First-principles data

Compound  Space group  System  Functional  Remark  Result
[Co(C₂H₅O₇P₂)(H₂O)₃] dissolved in water  -  octahedral, quintet, ligand bound by 1 alcohol O and 2 phosphoryl O, protonated at phosphoryl O ×2; ligand, in any protonation state: 1-hydroxyethane-1,1-diphosphonate  B3LYP-D4/C-PCM with no outer waters  a ligand is largely a radical, so the oxidation state is only formal  O-H bond distance (most positive H) 0.974 angstrom; zero-point vibrational energy 442.1 kJ mol⁻¹; CN of Co 6
bilayer of BiTeBr (Te-Bi-Br from the bottom) in AbC BcA stacking  -  atomic planes listed from the bottom, A/B/C for anions and a/b/c for cations  HSE06 on r2SCAN+rVV10 geometries  not checked against measurements  valence band edge Ev relative to the upper vacuum level (at fractional position 0.24 along the line from Γ to K) -7.008 eV; share of the VBM partial charge density in layer 1 from the bottom 4 %; share of the VBM partial charge density in layer 2 from the bottom 96 %; E_CBM(Γ) − E_vac (top side) -5.550 eV; fraction of the CBM state localized on layer 1 from the bottom 94 %; fraction of the CBM state localized on layer 2 from the bottom 6 %
2H-MoS₂  #194  complex formed by a C-on-S substitution and a Se-on-S substitution, 2H polytype, lattice parameters from experiment, C3v defect in the 0 charge state  r2SCAN  -  mean C–Mo distance (defect C to 3 Mo neighbours) 2.014 angstrom; net spin magnetic moment 0 μ_B
short-circuited Fe(001)/KNbO₃(001)/Fe(001) capacitor with a tetragonal P4mm film  -  abrupt interfaces, bcc Fe metal strained to match a single-domain, KO-terminated film of 17 cation planes  RPBE on r2SCAN+rVV10 geometries  the same calculation in r2SCAN+rVV10 missed its lab check; sensitive to the k-mesh; carriers spilled into the film in r2SCAN+rVV10, so barriers and fields reflect a pinned band edge, not the interface; includes any change in the interface's bonding  electron barrier change ΔΦn upon polarization switching (away from the electrode minus toward it) 0.77 eV